Computed values

At the HISS level, the (100) surface of CoPd3Ni4 (space group I4/mmm) (5.5 Å film) (remark: doubtful: the cells may be in different spin or electronic states, so their differences needn't come from the stated change) shows a net spin moment of 0.81 μB per atom.